Simulation summary

nickel (Ni) [Fm-3m, no. 225], P trapped at a vacancy, ferromagnetic host, phosphorus adjacent to 12 nickel atoms, counting the energy to form the vacancy, supplied by PH3 giving off H2
functional: RPBE
remark: not checked against measurements
heat of solution without zero-point correction: -0.69 eV
ZPE-corrected solution energy: -0.89 eV

interstitial Ir in amorphous MgAl2O4, charge state q = 0, lowest-energy site per supercell, averaged over supercells
functional: PBEsol on r2SCAN geometries
remark: not checked against measurements; a learned potential made the glass
insertion energy relative to bulk Ir: 4.56 eV
incorporation energy relative to an isolated Ir atom: -3.81 eV